* ZrPd2Zn (space group P63/mmc, no. 194): SCAN (remark: doubtful: it includes the strain energy of another functional's geometry) enthalpy of formation -0.74 eV/atom
* CsBrCl2 (space group R-3m): PBEsol+D3 enthalpy of formation -1.39 eV/atom
* Y2ZnAl (space group P4/mmm, no. 123): PET-OMAD-S (machine-learned potential) enthalpy of formation -0.41 eV/atom
* Cr2CN (space group C2/m, no. 12), superlattice period 2 + 2: r2SCAN meta-GGA enthalpy of formation -0.21 eV/atom
* TiTaWCo (space group F-43m, no. 216): r2SCAN+rVV10 enthalpy of formation -0.09 eV/atom
* ordered IrRh2Al1.5Ga1.5 (space group Pmmm, no. 47), superlattice period 1 + 1: DFT-LDA (remark: doubtful: it includes the strain energy of another functional's geometry) enthalpy of formation -0.83 eV/atom
* TiNi2SiGe (space group I4mm, no. 107), superlattice period 1 + 1: HSE06 hybrid DFT (remark: doubtful: it includes the strain energy of another functional's geometry) enthalpy of formation -0.53 eV/atom
* GeAsSe (space group C2/m, no. 12): HSE06+D3(BJ) (remark: doubtful: it includes the strain energy of another functional's geometry) enthalpy of formation -0.13 eV/atom
* HgAsP (space group Pbcm), 2 + 2 superlattice: mBEEF (remark: doubtful: it includes the strain energy of another functional's geometry) enthalpy of formation 0.10 eV/atom
* BaSrCaSnO (space group Pmmm, no. 47), superlattice period 1 + 1: r2SCAN meta-GGA enthalpy of formation -1.65 eV/atom
* Zr2Ti2IrCu (space group P4/mmm, no. 123), superlattice period 1 + 1: DFT-LDA (remark: doubtful: it includes the strain energy of another functional's geometry) enthalpy of formation -0.37 eV/atom
* NbNi2 (space group Immm): WC (remark: doubtful: it includes the strain energy of another functional's geometry) enthalpy of formation -0.27 eV/atom
* V3Cr3Au2 (space group R32, no. 155), superlattice period 1 + 1: WC (remark: doubtful: it includes the strain energy of another functional's geometry) enthalpy of formation 0.11 eV/atom
* SrNi2Ge (space group Pmmn, no. 59): DFT (PBEsol) enthalpy of formation -0.44 eV/atom
* Ge2BiAsSe2 (space group Cm, no. 8), superlattice period 1 + 1: r2SCAN+D3(BJ) enthalpy of formation -0.10 eV/atom
* Ni2ZrTi (space group Pm), 1 + 1 superlattice: optB88-vdW (remark: doubtful: it includes the strain energy of another functional's geometry) enthalpy of formation -0.44 eV/atom